Computed values

Crystal & Case & Functional & Remark & +4/+2 trap level above the valence band edge of amorphous InGaZnO4 [eV] \\
\hline
O vacancy with 2 H added, near the interface between amorphous SiO2 and the amorphous InGaZnO4 beneath it (model 2) & depth in a-SiO2 = 0.4 Å, relative to interface 1 & HSE & one site in one model; the passivant doesn't stay bonded at the defect; includes a wider rearrangement of the stack; an unsure charge correction; its depth differs with its charge; this method missed its lab check & 1.77 \\